Computed values

When SnRb2H6 in Fm-3m, No. 225 is calculated with HSE06, the calculated band gap is 2.4 eV.
We ran vdW-DF3-opt2 on AsSeBr in P21/m and found that its bulk modulus is 24 GPa.